DFT results

formula	symmetry	case	method	remark	calculated band gap E_g [eV]
NbNi4Co	F-43m	-	LDA	-	0.00
PdPtNi2Si4	No. 1	P1 ordering, 67% unlike pairs	HSE06	-	0.00
MgCdZnHgTe4	No. 25	+2% strain applied along the [010] axis	PBEsol+D3	-	0.68
La3Zn2Sn2	Immm	-	r2SCAN	-	0.00
ScZr4In	No. 65	-	HSE12s+SOC	-	0.00
NbMn2Te6	C2/m	-	rVV10	-	0.00
Hf7NbC2N2	No. 25	-	PBEsol	-	0.00
Y4CuO7	C2/m	-	r2SCAN	-	0.00
LiRuO3	No. 14	-	r2SCAN0	doubtful: the k-points may have missed a band edge, or a crossing of bands	3.32
C6H8N2O2	No. 14	pressure: 1 GPa	GAM	-	2.22
Ti2MnPt2CuSn2	No. 115	-	r2SCAN	doubtful	0.00
Ru3Al2B2	No. 65	-	HSE06	-	0.00
C26H12Se8	P-1	-	optB88-vdW	-	1.48
PtAg2Au2	No. 8	-	v2-sregTM	-	0.00
Fe13Ge3	No. 221	-1.5% strain applied along the [111] axis	HSE06	-	0.00
ZrSnS2Se2	P3m1	-2.4% biaxial strain in the (0001) plane	HSE06@PBE	-	1.07
CsFe2Bi2	I4/mmm	-	r2SCAN+SOC	-	0.00
Nb5WC3N3	No. 156	-	EV93	-	0.00
InGaWO6	No. 163	-1.5% strain along [0001], no Poisson relaxation	B3PW91	-	4.46
Ba4Zr3Se10	No. 139	-	GW (G0W0@HSE06)	-	0.84
Mn15Co	No. 65	-	PBEsol	doubtful	0.00
BaAgCuBi2	No. 129	in the unit cell of BaAgCuSb2	HSE06	-	0.00
Sn2SeTe	-	two-dimensional structure	PBEsol	-	0.51
NbVO4	Pmc21	-	HSEsol	doubtful	2.16